DFT results

Within HSE06 hybrid DFT, N replacing O near the interface of an amorphous HfO₂ layer on amorphous InGa₃Zn₂O₈ (1.5 Å into the amorphous InGa3Zn2O8 from interface 1, at a site bonded to 2 Ga + 1 Hf) (remark: one site in one model; the glass itself may hold the carrier; a nearby site is lower; a lower state of another sort isn't counted; includes a wider rearrangement of the stack; not converged with the cell's size; an unsure charge correction; this method missed its lab check) is found to have a (+3/+1) charge transition level above the VBM of amorphous InGa₃Zn₂O₈ of 2.62 eV, a depth of the (+3/+1) defect level below the conduction band edge of amorphous InGa₃Zn₂O₈ of 0.24 eV, a (+3/+1) charge transition level above the VBM of amorphous HfO₂ of 2.11 eV and a depth of the (+3/+1) defect level below the conduction band edge of amorphous HfO₂ of 3.45 eV.
Within TASK, N replacing O near the interface of an amorphous Al₂O₃ layer on amorphous InGa₃Zn₂O₈ (5.2 Å into the amorphous Al2O3 from interface 1, at a site bonded to 4 Al) (remark: one site in one model; one charge is only metastable; includes a wider rearrangement of the stack; not converged with the cell's size; the same calculation in HSE06 missed its lab check) is found to have a (+4/+3) charge transition level above the VBM of amorphous InGa₃Zn₂O₈ of -0.01 eV.